{"formula": "AsIn4P2Sb", "sg": "P-42m, No. 111", "xc": "PBEsol", "softest optical mode frequency at q = 0 (negative if unstable) [cm^-1]": 45.20}